{"compound": "gaseous SnCl3(NEtMe)", "method": "PBE0-D3(BJ)", "dipole moment μ [D]": 3.30, "orbital energy of the HOMO [eV]": -7.15, "theoretical HOMO-LUMO separation [eV]": 4.88, "ZPE [kJ/mol]": 299.4, "S°_298 [J/(mol K)]": 470, "harmonic frequency of the strongest IR band [cm-1]": 385}
{"compound": "gaseous NbF3", "method": "PBE0-D3(BJ)", "remark": "a ground state's spin is unsure", "dipole moment μ [D]": 1.10, "orbital energy of the HOMO [eV]": -6.22, "theoretical HOMO-LUMO separation [eV]": 3.48, "ZPE [kJ/mol]": 13.9, "S°_298 [J/(mol K)]": 325, "harmonic frequency of the strongest IR band [cm-1]": 710}